{"compound": "4H-SiC", "space_group": "P6₃mc", "system": "chlorine-for-carbon substitution, energetically preferred configuration in each charge state", "method": "DFT-r2SCAN", "remark": "the spin is unsure; not checked against measurements", "relaxation volume (charge +1, Fermi level at the valence band top) [Å³]": 12.0, "relaxation volume (charge +1, Fermi level at the conduction band bottom) [Å³]": 12.4, "slope of the formation energy with tensile biaxial strain in the (001) plane (charge +1, Fermi level at the valence band top) [meV/%]": -377, "slope of the formation energy with tensile strain under uniaxial stress along [100] (charge +1, Fermi level at the valence band top, minimum over orientations) [meV/%]": -163, "slope of the formation energy with tensile strain under uniaxial stress along [100] (charge +1, Fermi level at the valence band top, maximum over orientations) [meV/%]": -125}